Computed values

Q: What does DFT (PBEsol) give for site-exchange disorder in zirconium trialuminide (I4/mmm, tetragonal) (Al3Zr-type structure, Bragg-Williams order parameter 0.90, 1 for perfect order and 0 for a random alloy)?
A: The typical Zr–Zr NN distance is 3.95 angstrom, the typical nearest-neighbor distance from Zr to Al is 2.82 angstrom and the typical Al–Al NN distance is 2.81 angstrom.

Q: What does DFT (PBEsol) give for Al randomly substituted for Zr in AlZr (Cmcm, orthorhombic) (Zr-site fraction 12%, overall site fraction 6.2/100)?
A: The typical Zr–Zr NN distance is 3.18 angstrom, the typical nearest-neighbor distance from Zr to Al is 2.85 angstrom and the typical Al–Al NN distance is 2.63 angstrom.